Simulation summary

When a water interstitial (H2O or 2 OH) in a-InGaZnO4 (low density, 5.53 g cm⁻³) (at a site beside a void where it rests at charge 0 as two hydroxyls, with O bonded to Zn at 1.92 Å, In at 2.13 Å, and O bonded to Zn at 1.89 Å, Zn at 1.93 Å) is calculated with HISS (remark: a learned potential made the glass; not checked against measurements, and a related check on crystals missed; one site in one model), the energy as two hydroxyls less that as the whole molecule is -0.28 eV.